At the r2SCAN+rVV10, for the best-conducting or the mean polarisation level, RbRhBi3 (P21/m) (remark: above a zero of ε1 at 1.53 eV that is too damped to count) shows a lowest plasmon energy for the most conductive or the average polarisation of 10.58 eV.
According to r2SCAN, for the best-conducting or the mean polarisation, CuMn2Te4 (Fd-3m) (remark: above a zero of ε1 at 1.58 eV that is too damped to count) has a lowest plasmon energy for the most conductive or the average polarisation of 16.46 eV.
At the r2SCAN, for the best-conducting or the mean polarisation level, Nb4InC2As (P-6m2) (remark: above a zero of ε1 at 1.00 eV that is too damped to count) shows a lowest plasmon energy for the most conductive or the average polarisation of 20.78 eV.
According to r2SCAN+D4, for the best-conducting or the mean polarisation, Ta8Al (I4/mmm) (remark: above a zero of ε1 at 1.90 eV that is too damped to count) has a lowest plasmon energy for the most conductive or the average polarisation of 21.29 eV.
According to r2SCAN+rVV10, for the best-conducting or the mean polarisation, Y3MgAl2 (P-3m1) (remark: above a zero of ε1 at 0.68 eV that is too damped to count) has a lowest plasmon energy for the most conductive or the average polarisation of 12.93 eV.
According to r2SCAN, for the best-conducting or the mean polarisation, Zr6MnZn5 (Immm) (remark: above a zero of ε1 at 0.38 eV that is too damped to count) has a lowest plasmon energy for the most conductive or the average polarisation of 15.47 eV.
At the r2SCAN, for the best-conducting or the mean polarisation level, NbW (Cmmm) (remark: above a zero of ε1 at 3.78 eV that is too damped to count) shows a lowest plasmon energy for the most conductive or the average polarisation of 10.61 eV.
At the r2SCAN+rVV10, for the best-conducting or the mean polarisation level, La2Sb (I4/mmm) (wavelength: 520, thickness: 10) (remark: above a zero of ε1 at 2.02 eV that is too damped to count) shows a lowest plasmon energy for the most conductive or the average polarisation of 11.50 eV.